Calculated properties

| compound | case | method | remark | result |
|---|---|---|---|---|
| thermal ALD of Mo on Mo(111) from MoO2(acac)2, then CH3OH | doses: 10 Pa for 2 s then 100 Pa for 10 s, with 5 s purges, acac: acetylacetonate | a mean-field microkinetic model on RPBE//rev-vdW-DF2 (worse than guessing on published processes) | this model missed its lab check; the precursor already loosens a ligand as it lands; the model has no sink for the precursor's carbon, so any that stays limits growth; no growth of Mo, with solid C favoured; that may be false, as this functional puts deposition too far uphill | net Mo growth per cycle at 100 °C 0.00 atoms/nm²; net Mo growth per cycle at 200 °C 0.00 atoms/nm² |
| thermal ALD of Mo5Si3 on Si-terminated Mo5Si3(110) from MoBr4, then Si2H6 | doses: 10 Pa for 2 s then 100 Pa for 10 s, with 5 s purges | a mean-field microkinetic model on RPBE//rev-vdW-DF2 (worse than guessing on published processes) | this model missed its lab check; growth from the precursor alone may be false; some by-products' volatility is assumed; self-limited growth, off the film's composition | net Mo growth per cycle at 300 °C 3.1 atoms/nm²; net Si growth per cycle at 300 °C 6.3 atoms/nm² |